First-principles data

We ran HSE06 on Ga7As3O18 in P2/m and found that its calculated least direct gap is 2.16 eV and its calculated band gap with spin-orbit coupling is 2.16 eV.

When In4Se5S in I-4m2 is calculated with HSE06, the calculated least direct gap is 0.78 eV.